Computed values

Task: estimate the a mean-field microkinetic model on rev-vdW-DF2 (worse than guessing on published processes) result for RuO4 + HI + H2 thermal ALD of Ru on an Ru(0001) substrate, reactants dosed in the order listed (doses: 10 Pa for 2 s then 100 Pa for 10 s then 100 Pa for 10 s, with 5 s purges) (remark: this model missed its lab check; by-products leave only because the model's crowding weakens their binding; self-limited growth).
Answer: net Ru growth per cycle (200 °C) 2.2 atoms/nm², net Ru growth per cycle (300 °C) 2.6 atoms/nm² and net Ru growth per cycle (400 °C) 2.9 atoms/nm²